germanium-doped cubic BN (space group F-43m), 3.12% N-site substitution, 2.7×10²¹ cm⁻³ (neutral dopant in a 3m configuration, repeated periodically, cell clamped at the dopant-free r2SCAN lattice, SO coupling ignored) was studied in TASK on r2SCAN geometries (remark: not checked against measurements; another form is close in energy, and other methods may prefer it), where its energy shift of the lowest minority-spin split CBM level relative to the undoped host equals -0.083 eV, its spectral weight carried by the lowest level split from the bottom of the conduction band, for minority spin equals 31 %, its ΔE_CBM (doped − undoped, 2nd-lowest sublevel, minority spin) equals 0.108 eV and its spectral weight of the second-lowest-energy component of the split conduction band minimum in the minority-spin channel equals 65 %.

Within LAK on r2SCAN geometries, P63mc 4H-SiC with 1.56% substitution of C by Ti (7.6×10²⁰ cm⁻³) (ordered array of neutral impurities on quasi-cubic (k) sites, 4 nearest-neighbor Si, pure host's r2SCAN lattice, local symmetry C1h, spin-orbit coupling neglected) (remark: not checked against measurements) is found to have a ΔEC on doping, lowest sublevel of the split edge of -0.106 eV, a Bloch spectral weight of the lowest-lying level of the split CB edge of 19 %, a shift with doping of the next-to-lowest level of the split conduction band minimum (CBM) of -0.058 eV, a spectral weight of the second-lowest CBM-derived level of 26 %, a 3rd-lowest CBM sublevel shift (doped minus undoped) of 0.027 eV and a spectral weight of the third-lowest split conduction-band-edge level of 11 %.